Computed values

With r²SCAN, we obtain for a boron substitutional on carbon (B_C) in BaCF (C2/m) (1 in 8) a cell length a of 7.788 Å, a unit-cell parameter b of 4.366 Å, a c of 7.631 Å, a mean nearest-neighbor distance d_NN of the dopant site of 1.370 Å and a change in cell volume per atom of 0.097 %.
With LDA, we obtain for MgScRh4 (F-43m) a mean density of states in a window of roughly ±0.4 eV centred on E_F of 0.891 states/eV per atom.
Calculations on a ZrCrAlC(11-20) slab (P-6m2) (7.7 Å film) with BEEF-vdW (remark: doubtful) yield a magnetic moment of 0.22 μB/atom.
Calculations on a neutral aluminum monovacancy (V_Al) (12-fold site) in Hf3CrAl2C2 (P3m1) (32-atom cell) with r²SCAN (remark: doubtful) yield an electron spin polarization in an energy window around E_F of -4.90 % and a net spin magnetic moment per cell of 6.747 Bohr magnetons.
Calculations on a neutral manganese monovacancy (V_Mn) in TiMnO4 (Cccm) (36-atom cell) with r²SCAN yield an average outward breathing displacement of the defect's nearest neighbours of 0.199 Å and a largest displacement of a host atom of 0.240 Å.
With HISS, we obtain for a Hg3S2Se(010) slab (Cc) (19.0 Å film) an ionization energy of 6.22 eV.
With EAM (force field), we obtain for TiAlCu3 (R3m) a highest Γ-point phonon frequency of the simulation cell of 282.9 1/cm.
Calculations on BaBF5 (Pmn21) with vdW-DF3-opt2 yield a theoretical maximum gap around the Fermi energy of 7.710 eV and a theoretical E_gap (HOMO-LUMO) of 7.710 eV.